| Compound | Case | Method | Remark | Minimum Mn–O interatomic distance in charge state -2 [Å] | Magnitude of the Mn displacement from its lattice site for defect charge -2 [Å] | Minimum Mn–O interatomic distance in charge state -3 [Å] | Magnitude of the Mn displacement from its lattice site for defect charge -3 [Å] |
|---|---|---|---|---|---|---|---|
| tetragonal lead titanate | Mn-for-Ti substitution | DD-RSH-CAM | this charge state isn't settled | 2.02 | 0.16 | 2.03 | 0.18 |